Simulation summary

- gas-phase reaction Mn(Me-amd)2 → Mn(Me-amd) + Me-amd, Me-amd: N,N'-dimethylacetamidinato: a collision-limit estimate on CCSD(T)//PBE0-D3(BJ) (remark: not checked against measurements; the program warned about an electronic state) log10 of an upper bound on the high-pressure rate constant in s⁻¹ (200 °C) -22.4, log10 of an upper bound on the high-pressure rate constant in s⁻¹ (300 °C) -14.9, log10 of an upper bound on the high-pressure rate constant in s⁻¹ (400 °C) -9.7
- gas-phase reaction TiCpCl3 → TiCpCl2 + Cl: a collision-limit estimate on ωB97M-V//PBE0-D3(BJ) (remark: not checked against measurements) log10 of an upper bound on the high-pressure rate constant in s⁻¹ (200 °C) -19.3, log10 of an upper bound on the high-pressure rate constant in s⁻¹ (300 °C) -13.0, log10 of an upper bound on the high-pressure rate constant in s⁻¹ (400 °C) -8.5
- gas-phase reaction [Y(NHMe)3]2 → 2 Y(NHMe)3: a collision-limit estimate on ωB97M-V//PBE0-D3(BJ) (remark: not checked against measurements) log10 of an upper bound on the high-pressure rate constant in s⁻¹ (400 °C) 0.3
- gas-phase reaction Ru(iPr-amd)2(CO)2 → Ru(iPr-amd)(CO)2 + iPr-amd, iPr-amd: N,N'-diisopropylacetamidinato: a collision-limit estimate on ωB97M-V//PBE0-D3(BJ) (remark: not checked against measurements) log10 of an upper bound on the high-pressure rate constant in s⁻¹ (400 °C) -1.8
- gas-phase reaction TiCpH3 → TiCpH2 + H: a collision-limit estimate on ωB97M-V//PBE0-D3(BJ) (remark: not checked against measurements) log10 of an upper bound on the high-pressure rate constant in s⁻¹ (200 °C) -8.3, log10 of an upper bound on the high-pressure rate constant in s⁻¹ (300 °C) -3.9, log10 of an upper bound on the high-pressure rate constant in s⁻¹ (400 °C) -0.8
- the gas-phase reaction Ba(OMe)2 → Ba(OMe) + OMe: a collision-limit estimate on PBE0-D3(BJ) (remark: not checked against measurements) log10 of an upper bound on the high-pressure rate constant in s⁻¹ (200 °C) -23.5, log10 of an upper bound on the high-pressure rate constant in s⁻¹ (300 °C) -16.4, log10 of an upper bound on the high-pressure rate constant in s⁻¹ (400 °C) -11.5
- gas-phase reaction In(OAc)3 → In(OAc)2 + OAc: a collision-limit estimate on ωB97M(2)//PBE0-D3(BJ) (remark: not checked against measurements) log10 of an upper bound on the high-pressure rate constant in s⁻¹ (200 °C) -24.9, log10 of an upper bound on the high-pressure rate constant in s⁻¹ (300 °C) -17.0, log10 of an upper bound on the high-pressure rate constant in s⁻¹ (400 °C) -11.4
- gas-phase reaction Mo(Me-amd)3 → Mo(Me-amd)2 + Me-amd, Me-amd: N,N'-dimethylacetamidinato: a collision-limit estimate on PBE0-D3(BJ) (remark: not checked against measurements) log10 of an upper bound on the high-pressure rate constant in s⁻¹ (200 °C) -16.1, log10 of an upper bound on the high-pressure rate constant in s⁻¹ (300 °C) -9.8, log10 of an upper bound on the high-pressure rate constant in s⁻¹ (400 °C) -5.3
- gas-phase reaction MnCp(CO)2(NCMe) → MnCp(CO)(NCMe) + CO, NCMe: acetonitrile: a collision-limit estimate on CCSD(T)//PBE0-D3(BJ) (remark: not checked against measurements) log10 of an upper bound on the high-pressure rate constant in s⁻¹ (200 °C) -1.0, log10 of an upper bound on the high-pressure rate constant in s⁻¹ (300 °C) 2.6
- gas-phase reaction PtBr → Pt + Br: a collision-limit estimate on CCSD(T)//PBE0-D3(BJ) (remark: not checked against measurements; spin-orbit coupling is treated only roughly; a ground state's spin is unsure; the program warned about an electronic state) log10 of an upper bound on the high-pressure rate constant in s⁻¹ (200 °C) -13.6, log10 of an upper bound on the high-pressure rate constant in s⁻¹ (300 °C) -8.7, log10 of an upper bound on the high-pressure rate constant in s⁻¹ (400 °C) -5.2
- gas-phase reaction LaCp2(tBu) → LaCp2 + tBu: a collision-limit estimate on CCSD(T)//PBE0-D3(BJ) (remark: not checked against measurements; a large T1 diagnostic) log10 of an upper bound on the high-pressure rate constant in s⁻¹ (200 °C) -5.4, log10 of an upper bound on the high-pressure rate constant in s⁻¹ (300 °C) -0.7, log10 of an upper bound on the high-pressure rate constant in s⁻¹ (400 °C) 2.5
- the gas-phase reaction InMe2(NiPr2) → InMe2 + NiPr2: a collision-limit estimate on ωB97M-V//PBE0-D3(BJ) (remark: not checked against measurements) log10 of an upper bound on the high-pressure rate constant in s⁻¹ (400 °C) 0.1
- gas-phase reaction CuCp(PH3) → CuCp + PH3: a collision-limit estimate on r2SCAN-D4//PBE0-D3(BJ) (remark: not checked against measurements) log10 of an upper bound on the high-pressure rate constant in s⁻¹ (200 °C) -6.1, log10 of an upper bound on the high-pressure rate constant in s⁻¹ (300 °C) -2.0, log10 of an upper bound on the high-pressure rate constant in s⁻¹ (400 °C) 0.9
- gas-phase reaction W(PF3)3 → W(PF3)2 + PF3: a collision-limit estimate on CCSD(T)//PBE0-D3(BJ) (remark: not checked against measurements) log10 of an upper bound on the high-pressure rate constant in s⁻¹ (200 °C) -10.8, log10 of an upper bound on the high-pressure rate constant in s⁻¹ (300 °C) -5.3, log10 of an upper bound on the high-pressure rate constant in s⁻¹ (400 °C) -1.4
- the gas-phase reaction Ag(guan) → Ag + guan, guan: N,N'-diisopropyl-2-dimethylamidoguanidinato: a collision-limit estimate on CCSD(T)//PBE0-D3(BJ) (remark: not checked against measurements; the program warned about an electronic state) log10 of an upper bound on the high-pressure rate constant in s⁻¹ (200 °C) -5.3, log10 of an upper bound on the high-pressure rate constant in s⁻¹ (300 °C) -1.4, log10 of an upper bound on the high-pressure rate constant in s⁻¹ (400 °C) 1.3
- the gas-phase reaction Pt(C5Me5)Me3 → Pt(C5Me5)Me2 + Me: a collision-limit estimate on r2SCAN-D4//PBE0-D3(BJ) (remark: not checked against measurements) log10 of an upper bound on the high-pressure rate constant in s⁻¹ (200 °C) -2.5, log10 of an upper bound on the high-pressure rate constant in s⁻¹ (300 °C) 1.2